We ran PET-OMat-S (machine-learned potential) on a substitutional chlorine impurity at the carbon site in trigonal Hf2TiCN2 (P3m1, #156) (1 in every 4 substituted) and found that its substitution energy E_sub is 1.98 eV. When a substitutional fluorine impurity at the oxygen site (next to 1 Hf and 2 Ti) in orthorhombic Hf3Ti3N4O6 (Amm2, #38) (1 in every 18 substituted) is calculated with LDA, the substitution energy E_sub is 0.11 eV. When N substituting for C in Zr2CSn MAX phase (P63/mmc) (1 in 8) is calculated with PBE (remark: doubtful), the substitution energy E_sub is -1.37 eV. We ran LDA on a substitutional antimony impurity at the bismuth site (site 6 of 8) in trigonal Bi8TeSe3 (P3m1, #156) (1 in every 32 substituted) (remark: doubtful: it includes the strain energy of another functional's geometry) and found that its substitution energy E_sub is -0.04 eV. We ran PBE+D3(BJ) on a substitutional bismuth impurity at the selenium site in rhombohedral InGaSeTe (R3m, #160) (biaxially strained by +1% in the ordered crystal's own (0001) plane, 1 out of 7) and found that its substitution energy E_sub is 1.04 eV. We ran PBE on a substitutional chlorine impurity at the sulfur site in trigonal HfSnSSe3 (P3m1, #156) (1 in every 4 substituted) (remark: doubtful: it includes the strain energy of another functional's geometry) and found that its substitution energy E_sub is -0.46 eV. We ran LDA on a substitutional boron impurity at the silicon site in alpha-cristobalite silicon(IV) oxide (P41212, #92) (1 in every 8 substituted) (remark: doubtful: it includes the strain energy of another functional's geometry) and found that its substitution energy E_sub is 4.06 eV. When a substitutional tantalum impurity at the hafnium site in orthorhombic hafnium titanium silicide (HfTiSi4) (F222, #22) (1 in every 6 substituted) is calculated with PET-OMAD-S (machine-learned potential), the substitution energy E_sub is -0.14 eV.